1. Al2GaSb3 (No. 156), neutral Sb-on-Al antisite defect (Sb(Al)) (site 4 of 4), 36-atom cell, chemical potentials of the pure elements: DFT (r2SCAN) (remark: doubtful) energy of formation 1.96 eV
2. HgZnSiSe4 (I-4), neutral Hg vacancy, 35-atom cell, from the pure elements: r2SCAN+rVV10 (remark: doubtful: it includes the strain energy of another functional's geometry) energy of formation 2.71 eV
3. AlInNSb (No. 156), neutral Sb-on-Al antisite defect (Sb(Al)), 36-atom cell, chemical potentials of the pure elements: vdW-DF-C09 (remark: doubtful: it includes the strain energy of another functional's geometry) energy of formation 2.40 eV
4. Sr2NbTiO6 (P4/mmm), neutral O vacancy (next to 2 Ti), 30-atom cell, from the pure elements: DFT (PBE) (remark: doubtful: it includes the strain energy of another functional's geometry) energy of formation 5.87 eV
5. ordered Hf0.75Zr0.25N (No. 123), neutral vacant Zr site (Va(Zr)), 32-atom cell, chemical potentials of the pure elements: DFT (r2SCAN) energy of formation 2.06 eV
6. AsIn3P2 (No. 156), neutral vacant In site (Va(In)) (site 4 of 6), 36-atom cell, chemical potentials of the pure elements: DFT (LDA) (remark: doubtful) energy of formation 3.89 eV
7. ordered W0.5Mo0.5O3 (No. 99), neutral vacant W site (Va(W)), 32-atom cell, chemical potentials of the pure elements: DFT (r2SCAN) (remark: doubtful: it includes the strain energy of another functional's geometry) energy of formation 17.79 eV
8. CdNa2Pb (No. 216), neutral Pb-on-Cd antisite defect (Pb(Cd)), 32-atom cell, chemical potentials of the pure elements: DFT (PBEsol) energy of formation 0.34 eV
9. YScIn2N4 (P4/mmm), neutral Y-on-Sc antisite, 32-atom cell, from the pure elements: DFT (PBEsol) energy of formation 0.27 eV
10. B2 MgSc (Pm-3m), neutral Mg-on-Sc antisite, 32-atom cell, Mg-rich: DFT (r2SCAN) energy of formation 0.05 eV
11. CoNiSi4 (R-3m), neutral Ni vacancy, 24-atom cell, from the pure elements: r2SCAN+rVV10 (remark: doubtful: it includes the strain energy of another functional's geometry) energy of formation 3.01 eV
12. Ga4AlAs5 (Cm), neutral As interstitial, 30-atom cell, from the pure elements: DFT (PBEsol) (remark: doubtful: it includes the strain energy of another functional's geometry) energy of formation 3.40 eV
13. α-cristobalite silicon dioxide (No. 92), neutral vacant O site (Va(O)), supercell of 24 atoms, under silicon-rich conditions: AM05 (remark: doubtful: it includes the strain energy of another functional's geometry) energy of formation 0.97 eV
14. Al4GaInN6 (No. 156), neutral vacant Al site (Va(Al)) (site 3 of 4), 36-atom cell, chemical potentials of the pure elements: DFT (PBE) (remark: doubtful) energy of formation 8.71 eV
15. Hf3TiO8 (I-42m), neutral H interstitial, 24-atom cell, from the pure elements: DFT (PBEsol) energy of formation 1.95 eV
16. GaIn3Se3Te (No. 156), neutral vacant Se site (Va(Se)) (site 3 of 3), 32-atom cell, chemical potentials of the pure elements: PBE+D3(BJ) energy of formation 2.35 eV
17. NbWS3Se (P3m1), neutral S vacancy (site 2 of 3), 24-atom cell, from the pure elements: SevenNet-0 (machine-learned potential) (remark: doubtful: it includes the strain energy of another functional's geometry) energy of formation 2.86 eV
18. MgGeN2 (magnesium germanium nitride) (No. 156), neutral vacant N site (Va(N)) (next to 3 Ge and 1 Mg), 36-atom cell, chemical potentials of the pure elements: vdW-DF2 (remark: doubtful: it includes the strain energy of another functional's geometry) energy of formation 2.29 eV
19. Al6As3SbP2 (Cm), neutral Al vacancy (site 1 of 4), 36-atom cell, from the pure elements: DFT (PBE) (remark: doubtful: it includes the strain energy of another functional's geometry) energy of formation 4.05 eV
20. AlInO3 (No. 155), neutral vacant In site (Va(In)), 40-atom cell, chemical potentials of the pure elements: revPBE (remark: doubtful: it includes the strain energy of another functional's geometry) energy of formation 6.39 eV
21. alpha-beryllia, neutral O self-interstitial (O(i)), supercell of 36 atoms, under beryllium-rich conditions: DFT (LDA) (remark: doubtful: it includes the strain energy of another functional's geometry) energy of formation 9.29 eV
22. GeSi9 (Cm), neutral Li interstitial, 30-atom cell, Si-rich: DFT (PBE) (remark: doubtful: it includes the strain energy of another functional's geometry) energy of formation 0.34 eV
23. MoSe2Te2W (No. 156), neutral Te-on-Se antisite defect (Te(Se)) (next to 3 W), 24-atom cell, chemical potentials of the pure elements: DFT (PBE) (remark: doubtful: it includes the strain energy of another functional's geometry) energy of formation 0.76 eV
24. Ga3PAsSb (P3m1), neutral P vacancy, 24-atom cell, from the pure elements: PBE+D3(BJ) (remark: doubtful: it includes the strain energy of another functional's geometry) energy of formation 1.74 eV
25. Al2Ga2GeO8 (No. 12), neutral Ga-on-Al antisite defect (Ga(Al)), 26-atom cell, chemical potentials of the pure elements: vdW-DF-cx (remark: doubtful: it includes the strain energy of another functional's geometry) energy of formation 3.23 eV
26. cubic STO, neutral Sr-on-Ti antisite defect (Sr(Ti)), 35-atom cell, chemical potentials of the pure elements: PET-OMat-S (machine-learned potential) energy of formation 8.69 eV
27. B2Te5 (No. 87), neutral Cu at an interstitial site (Cu(i)), supercell of 28 atoms, under tellurium-rich conditions: SCAN (remark: doubtful: it includes the strain energy of another functional's geometry) energy of formation 0.86 eV
28. BrInPSn (No. 160), neutral vacant Sn site (Va(Sn)), 28-atom cell, chemical potentials of the pure elements: DFT (r2SCAN) (remark: doubtful: it includes the strain energy of another functional's geometry) energy of formation -0.01 eV
29. willemite-II Si3N4 (I-43d), neutral Si vacancy, 28-atom cell, N-rich: PET-OMat-S (machine-learned potential) energy of formation 7.61 eV
30. C2SiZr (No. 156), neutral vacant C site (Va(C)) (site 3 of 6), 36-atom cell, chemical potentials of the pure elements: DFT (PBE) energy of formation 1.66 eV
31. Ni3S4 (trinickel tetrasulfide) (No. 141), neutral S-on-Ni antisite defect (S(Ni)) (4-fold site), supercell of 28 atoms, under sulfur-rich conditions: DFT (PBEsol) energy of formation 1.55 eV
32. Hf3TaTi4Si8 (Pm), neutral Ti vacancy (site 3 of 4), 32-atom cell, from the pure elements: LAK (remark: doubtful: it includes the strain energy of another functional's geometry) energy of formation 3.17 eV